DFT results

Si self-diffusion along the Σ5 (001) twist grain boundary in diamond-cubic Si, q = 0 e / HSE06 hybrid DFT (remark: not checked against measurements) / vacancy formation energy E$_v$^f (Si): 1.64 eV / self-interstitial formation energy in Si: 2.51 eV